Computed values

At the HSE06 on r²SCAN geometries level, an O atom (bonded to 1 In and 3 Zn; 3.36 Å from the defect) at an O vacancy holding one H (charge +1; as H on metal; the missing O was bonded to 2 In, 1 Ga and 1 Zn; nearest metals In at 1.8 Å, Zn at 2.2 Å, Ga at 2.2 Å, In at 2.5 Å and Zn at 3.4 Å) in a-InGaZnO (In:Ga:Zn = 1:3:6) (remark: such values missed their lab check; a learned potential made the glass; includes a lasting rearrangement of the glass) shows a quadrupole coupling C_Q of ¹⁷O of -1.98 MHz.
According to r²SCAN with semicore states, an O atom (bonded to 1 Ga and 2 Zn at 1.88 to 1.99 Å) in amorphous Ga-Zn oxide (Ga:Zn = 1:2) (defect-free, quenched sample 2) (remark: such values missed their lab check; a learned potential made the glass) has a quadrupole coupling C_Q of ¹⁷O of 5.00 MHz.
According to HSE06 on r²SCAN geometries, an O atom (bonded to 1 In, 1 Ga and 1 Zn; 2.69 Å from the defect) at an O vacancy holding one H (charge -1; as H on metal; the missing O was bonded to 2 In, 1 Ga and 1 Zn; nearest metals Ga at 1.8 Å, Zn at 1.9 Å, In at 2.3 Å, In at 3.5 Å and In at 3.6 Å) in amorphous InGaZnO4 (cooled at 270 K/ps) (remark: such values missed their lab check; a learned potential made the glass; metals trap two of the electrons, and in HSE06 such forms are almost never as stable as charge +1; includes a lasting rearrangement of the glass) has a quadrupole coupling C_Q of ¹⁷O of 2.47 MHz.
At the HSE06 on r²SCAN geometries level, an O atom (bonded to 2 In and 2 Zn at 1.99 to 2.22 Å) in a-InGaZnO (In:Ga:Zn = 5:1:6) (defect-free, melt-quenched sample 4) (remark: such values missed their lab check; a learned potential made the glass) shows a quadrupole coupling C_Q of ¹⁷O of 1.48 MHz.
At the HSE06 on r²SCAN geometries level, an O atom (bonded to 1 Ga and 2 Zn; 2.81 Å from the defect) at an O vacancy holding one H (charge -1; as H on metal; the missing O was bonded to 1 In, 1 Ga and 2 Zn; nearest metals Zn at 2.0 Å, Ga at 2.0 Å, In at 2.1 Å, Zn at 2.3 Å and Zn at 3.4 Å) in a-InGaZnO (In:Ga:Zn = 1:1:2) (remark: such values missed their lab check; a learned potential made the glass; it may ionize in a larger cell; metals trap two of the electrons, and in HSE06 such forms are almost never as stable as charge +1) shows a quadrupole coupling C_Q of ¹⁷O of 4.91 MHz.
At the HSE06 on r²SCAN geometries level, an O atom (bonded to 2 Ga and 2 Zn; 2.45 Å from the defect) at an O vacancy (charge +2; the missing O was bonded to 4 Ga; nearest metals Ga at 1.9 Å, Ga at 2.1 Å, Ga at 2.2 Å, Ga at 2.4 Å and Ga at 3.6 Å) in amorphous Ga-Zn-O with Ga:Zn = 5:1 (remark: such values missed their lab check; a learned potential made the glass) shows a quadrupole coupling C_Q of ¹⁷O of 3.92 MHz.
According to r²SCAN, an O atom (bonded to 1 In and 2 Ga; 3.12 Å from the defect) at interstitial H (charge -1; as H on metal; nearest metals Ga at 1.5 Å, In at 1.9 Å, In at 3.1 Å, Ga at 3.2 Å and Ga at 3.2 Å) in amorphous In-Ga-O with In:Ga = 1:1 (remark: such values missed their lab check; a learned potential made the glass; usually not the lowest form at this charge; the sign means little, as η is near 1) has a quadrupole coupling C_Q of ¹⁷O of 4.49 MHz and a field-gradient asymmetry η of 0.98.
According to HSE06 on r²SCAN geometries, an O atom (bonded to 2 In, 1 Ga and 1 Zn at 1.89 to 2.26 Å) in amorphous In-Ga-Zn oxide (In:Ga:Zn = 10:1:1) (defect-free, quenched sample 2) (remark: such values missed their lab check; a learned potential made the glass) has a quadrupole coupling C_Q of ¹⁷O of 2.34 MHz.
At the r²SCAN level, an O atom (bonded to 2 In and 2 Zn; 2.69 Å from the defect) at an O vacancy (charge +2; the missing O was bonded to 1 In and 3 Zn; nearest metals Zn at 2.2 Å, Zn at 2.6 Å, In at 2.7 Å, Zn at 2.7 Å and Zn at 3.3 Å) in a-InGaZnO (In:Ga:Zn = 3:1:1) (remark: such values missed their lab check; a learned potential made the glass) shows a quadrupole coupling C_Q of ¹⁷O of 5.04 MHz and a field-gradient asymmetry η of 0.17.
At the HSE06 on r²SCAN geometries level, an O atom (bonded to 2 In and 1 Zn; to 1 In and 2 Zn without the defect; 2.36 Å from the defect) at interstitial H (charge -1; as H on metal; nearest metals Zn at 1.6 Å, In at 2.1 Å, In at 2.3 Å, Zn at 2.6 Å and Zn at 3.1 Å) in amorphous In-Zn-O with In:Zn = 1:1 (remark: such values missed their lab check; a learned potential made the glass; usually not the lowest form at this charge; includes a lasting rearrangement of the glass) shows a quadrupole coupling C_Q of ¹⁷O of 3.85 MHz.
At the r²SCAN level, an O atom (bonded to 4 Ga; 3.89 Å from the defect) at an O vacancy (charge +2; the missing O was bonded to 2 In and 2 Ga; nearest metals Ga at 2.0 Å, In at 2.4 Å, In at 3.0 Å, Ga at 3.1 Å and In at 3.3 Å) in amorphous In-Ga-O with In:Ga = 1:5 (remark: such values missed their lab check; a learned potential made the glass; includes a lasting rearrangement of the glass; the sign means little, as η is near 1) shows a quadrupole coupling C_Q of ¹⁷O of -2.10 MHz and a field-gradient asymmetry η of 0.92.
At the LAK on r²SCAN geometries level, an O atom (bonded to 3 Ga; 2.67 Å from the defect) at an O vacancy holding one H (charge +1; as H on metal; the missing O was bonded to 3 Ga; nearest metals Ga at 1.8 Å, Ga at 1.8 Å, Ga at 2.6 Å, Ga at 3.1 Å and Ga at 3.4 Å) in Ga2O3 in the amorphous phase (remark: such values missed their lab check; a learned potential made the glass) shows a quadrupole coupling C_Q of ¹⁷O of 5.29 MHz.
According to HSE06 on r²SCAN geometries, an O atom (bonded to 3 In and 1 Zn at 1.96 to 2.19 Å) in amorphous In-Ga-Zn oxide (In:Ga:Zn = 2:1:2) (defect-free, quenched sample 2) (remark: such values missed their lab check; a learned potential made the glass) has a quadrupole coupling C_Q of ¹⁷O of 2.67 MHz.
According to r²SCAN, an O atom (of a hydroxyl; neighbours In at 2.20 Å (which has 5 O), In at 2.25 Å (5 O); H at 0.972 Å; 0.97 Å from the defect) at an O vacancy holding two H (charge +2; as one H on metal and a hydroxyl; the missing O was bonded to 4 In; nearest metals In at 2.1 Å, In at 2.3 Å, In at 2.6 Å, In at 2.6 Å and In at 3.3 Å) in a-InGaZnO (In:Ga:Zn = 4:2:3) (remark: such values missed their lab check; a learned potential made the glass) has a quadrupole coupling C_Q of ¹⁷O of -5.99 MHz and a field-gradient asymmetry η of 0.52.
According to LAK on r²SCAN geometries, an O atom (bonded to 2 Ga and 1 Zn; 3.51 Å from the defect) at interstitial H (charge -1; as a hydroxyl; nearest metals Ga at 2.4 Å, Zn at 2.6 Å, In at 2.8 Å, In at 2.9 Å and Ga at 3.2 Å) in a-InGaZnO (In:Ga:Zn = 1:4:1) (remark: such values missed their lab check; a learned potential made the glass; metals trap two of the electrons, and in HSE06 such forms are almost never as stable as charge +1) has a quadrupole coupling C_Q of ¹⁷O of 5.65 MHz.
According to HSE06 on r²SCAN geometries, an O atom (bonded to 2 In and 2 Ga; 3.28 Å from the defect) at interstitial H (charge -1; as a hydroxyl; nearest metals Ga at 2.4 Å, In at 2.5 Å, In at 2.8 Å, Ga at 2.9 Å and Ga at 3.0 Å) in amorphous In-Ga-O with In:Ga = 1:2 (remark: such values missed their lab check; a learned potential made the glass; it may ionize in a larger cell; metals trap two of the electrons, and in HSE06 such forms are almost never as stable as charge +1) has a quadrupole coupling C_Q of ¹⁷O of 1.76 MHz.
According to r²SCAN, an O atom (bonded to 3 In; 2.88 Å from the defect) at an O vacancy (charge 0; the missing O was bonded to 2 In, 1 Ga and 1 Zn; nearest metals Ga at 1.5 Å, In at 1.9 Å, Zn at 2.0 Å, In at 2.6 Å and Ga at 3.0 Å) in a-InGaZnO (In:Ga:Zn = 3:1:2) (remark: such values missed their lab check; a learned potential made the glass) has a quadrupole coupling C_Q of ¹⁷O of 3.48 MHz and a field-gradient asymmetry η of 0.86.
According to HSE06 on r²SCAN geometries, an O atom (bonded to 4 Zn; 3.50 Å from the defect) at interstitial H (charge -1; as H on metal; nearest metals In at 1.8 Å, In at 2.0 Å, Zn at 3.0 Å, Zn at 3.0 Å and Zn at 3.2 Å) in amorphous In-Ga-Zn oxide (In:Ga:Zn = 1:1:4) (remark: such values missed their lab check; a learned potential made the glass; usually not the lowest form at this charge; includes a lasting rearrangement of the glass) has a quadrupole coupling C_Q of ¹⁷O of 0.90 MHz.
At the HSE06 on r²SCAN geometries level, an O atom (bonded to 1 Ga and 2 Zn; 2.78 Å from the defect) at interstitial H (charge -1; as H on metal; nearest metals Ga at 1.6 Å, Zn at 2.0 Å, Zn at 2.8 Å, Zn at 2.9 Å and Zn at 3.1 Å) in amorphous Ga-Zn-O with Ga:Zn = 1:5 (remark: such values missed their lab check; a learned potential made the glass; usually not the lowest form at this charge; includes a lasting rearrangement of the glass; the sign means little, as η is near 1) shows a quadrupole coupling C_Q of ¹⁷O of -3.79 MHz.
According to r²SCAN, an O atom (bonded to 1 Ga and 3 Zn; to 1 Ga and 2 Zn without the defect; 3.55 Å from the defect) at an O vacancy (charge +2; the missing O was bonded to 1 In, 1 Ga and 2 Zn; nearest metals Zn at 1.8 Å, In at 2.1 Å, Zn at 2.5 Å, Ga at 2.7 Å and Zn at 3.1 Å) in amorphous In-Ga-Zn oxide (In:Ga:Zn = 2:1:3) (remark: such values missed their lab check; a learned potential made the glass; includes a lasting rearrangement of the glass) has a quadrupole coupling C_Q of ¹⁷O of 2.47 MHz and a field-gradient asymmetry η of 0.41.
According to r²SCAN, an O atom (bonded to 2 Ga and 1 Zn; 3.30 Å from the defect) at an O vacancy (charge +2; the missing O was bonded to 1 Ga and 3 Zn; nearest metals Ga at 2.5 Å, Zn at 2.6 Å, Zn at 2.7 Å, Zn at 2.8 Å and Ga at 3.6 Å) in amorphous Ga-Zn-O with Ga:Zn = 1:1 (remark: such values missed their lab check; a learned potential made the glass; includes a lasting rearrangement of the glass; the sign means little, as η is near 1) has a quadrupole coupling C_Q of ¹⁷O of -4.57 MHz and a field-gradient asymmetry η of 0.98.
According to LAK on r²SCAN geometries, an O atom (bonded to 3 In and 1 Ga; 3.06 Å from the defect) at an O vacancy (charge 0; the missing O was bonded to 3 In and 1 Ga; nearest metals Ga at 1.4 Å, In at 1.8 Å, In at 2.3 Å, In at 2.9 Å and Ga at 3.7 Å) in amorphous In-Ga-Zn oxide (In:Ga:Zn = 3:2:1) (remark: such values missed their lab check; a learned potential made the glass; the structure isn't a minimum in HSE06) has a quadrupole coupling C_Q of ¹⁷O of 2.65 MHz.
At the r²SCAN with semicore states level, an O atom (bonded to 1 Ga and 2 Zn at 1.80 to 1.97 Å) in a-InGaZnO (In:Ga:Zn = 1:3:2) (defect-free, melt-quenched sample 2) (remark: such values missed their lab check; a learned potential made the glass; the sign means little, as η is near 1) shows a quadrupole coupling C_Q of ¹⁷O of -4.24 MHz.
At the HSE06 on r²SCAN geometries level, an O atom (bonded to 2 In and 1 Ga; 3.00 Å from the defect) at an O vacancy holding one H (charge -1; as H on metal; the missing O was bonded to 1 In and 2 Ga; nearest metals Ga at 1.8 Å, In at 2.0 Å, Ga at 2.7 Å, Ga at 3.0 Å and Ga at 3.5 Å) in amorphous In-Ga-O with In:Ga = 3:1 (remark: such values missed their lab check; a learned potential made the glass; it may ionize in a larger cell; metals trap two of the electrons, and in HSE06 such forms are almost never as stable as charge +1; the sign means little, as η is near 1) shows a quadrupole coupling C_Q of ¹⁷O of 3.27 MHz.